Compound	Space group	Case	Theory	Result
Sn3TiS2Se3	P3m1	-	v2-sregTM	density of states N(E) averaged over approximately E$_{F}$ ± 0.2 eV 0.364 states/eV per atom
Au$_{4}$CuSi	P4/mmm	-	HSE06	density of states N(E) averaged over approximately E$_{F}$ ± 0.2 eV 0.275 states/eV per atom
Sr$_{2}$ScLaIr	P4/mmm	-	PBEsol	density of states N(E) averaged over approximately E$_{F}$ ± 0.2 eV 1.368 states/eV per atom; shear modulus (VRH average) 17.06 GPa; E$_{VRH}$ 44.55 GPa; c$_{11}$ 68.91 GPa; c$_{12}$ 11.40 GPa; c$_{13}$ 21.53 GPa
Sc$_{3}$Ni$_{2}$Hg	P4/mmm	-	LDA	density of states N(E) averaged over approximately E$_{F}$ ± 0.2 eV 0.698 states/eV per atom
half-Heusler MgAuSn	-	-	r2SCAN+SOC	density of states N(E) averaged over approximately E$_{F}$ ± 0.2 eV 0.330 states/eV per atom; average Fermi velocity 9.814 10⁵ m/s
BaAu$_{2}$Sn$_{2}$	I4/mmm	sheared by +1.5% between the [110] and [001] axes	optB88-vdW	density of states N(E) averaged over approximately E$_{F}$ ± 0.2 eV 0.480 states/eV per atom; strain energy E$_{s}$ 0.432 meV per atom; shearing stress (τ) 0.354 GPa
ScGa2	P6/mmm	-	LDA	density of states N(E) averaged over approximately E$_{F}$ ± 0.2 eV 0.396 states/eV per atom; average Fermi velocity 5.578 10⁵ m/s
ZrIr2Zn	P4/mmm	+0.75% biaxial strain in the (110) plane	LDA	density of states N(E) averaged over approximately E$_{F}$ ± 0.2 eV 0.221 states/eV per atom; average Fermi velocity 5.860 10⁵ m/s; strain energy E$_{s}$ 1.943 meV per atom; mean in-plane stress (negative in compression) 3.306 GPa
Y$_{2}$BiO$_{2}$	I4/mmm	ε_[100] = +1.5%, uniaxial	HISS	density of states N(E) averaged over approximately E$_{F}$ ± 0.2 eV 0.098 states/eV per atom; uniaxial stress σ (positive in tension) 1.461 GPa
Si$_{5}$C	P3m1	-	WC	density of states N(E) averaged over approximately E$_{F}$ ± 0.2 eV 0.117 states/eV per atom
AgCuAl$_{2}$	Pmmm	-	GAM	density of states N(E) averaged over approximately E$_{F}$ ± 0.2 eV 0.321 states/eV per atom; average Fermi velocity 9.238 10⁵ m/s
NbInPb	Cmcm	lattice fixed to that of NbInSn	r2SCAN	density of states N(E) averaged over approximately E$_{F}$ ± 0.2 eV 0.339 states/eV per atom
AgZnGa$_{6}$	P4/mmm	-	r2SCAN+D3(BJ)	density of states N(E) averaged over approximately E$_{F}$ ± 0.2 eV 0.318 states/eV per atom
Sr$_{2}$Cu$_{2}$In	Immm	-	rSCAN	density of states N(E) averaged over approximately E$_{F}$ ± 0.2 eV 0.476 states/eV per atom
ScTi$_{5}$	P$\bar{6}$2m	-	vdW-DF-cx	density of states N(E) averaged over approximately E$_{F}$ ± 0.2 eV 1.029 states/eV per atom
BeSn$_{4}$SSe$_{4}$	R3m	lattice fixed to that of BeZn$_{4}$SSe$_{4}$	r2SCAN	density of states N(E) averaged over approximately E$_{F}$ ± 0.2 eV 0.376 states/eV per atom
AuGeSb	P3m1	-	SOGGA	density of states N(E) averaged over approximately E$_{F}$ ± 0.2 eV 0.421 states/eV per atom; average Fermi velocity 11.90 10⁵ m/s
ScIr$_{3}$	Pm$\bar{3}$m	lattice fixed to that of VIr$_{3}$	PBEsol	density of states N(E) averaged over approximately E$_{F}$ ± 0.2 eV 0.935 states/eV per atom; average Fermi velocity 4.433 10⁵ m/s
La$_{2}$PtCuC	P4/mmm	-	vdW-DF	density of states N(E) averaged over approximately E$_{F}$ ± 0.2 eV 0.793 states/eV per atom
TiMoS$_{3}$Te	P3m1	P = 4 GPa	r2SCAN+D3(BJ)	density of states N(E) averaged over approximately E$_{F}$ ± 0.2 eV 0.380 states/eV per atom; spin polarization around the Fermi energy 56.76 %; largest atomic spin magnetic moment 0.492 Bohr magnetons
AgCu2Ti	I-4m2	-	LDA (VWN)	density of states N(E) averaged over approximately E$_{F}$ ± 0.2 eV 0.844 states/eV per atom; average Fermi velocity 2.763 10⁵ m/s
PdZn$_{3}$N	Pm$\bar{3}$m	-	HSE06	density of states N(E) averaged over approximately E$_{F}$ ± 0.2 eV 0.312 states/eV per atom; shear modulus (VRH average) 30.59 GPa; E$_{VRH}$ 84.47 GPa; c$_{11}$ 147.8 GPa; c$_{12}$ 103.1 GPa; c$_{44}$ 37.74 GPa
Fe2CoPt2Ni	P4mm	-	MS1	density of states N(E) averaged over approximately E$_{F}$ ± 0.2 eV 0.721 states/eV per atom; spin polarization around the Fermi energy -52.38 %; largest atomic spin magnetic moment 3.146 Bohr magnetons
scandium monosilicide	Pnma	lattice fixed to that of TiSi	HSE06	density of states N(E) averaged over approximately E$_{F}$ ± 0.2 eV 0.402 states/eV per atom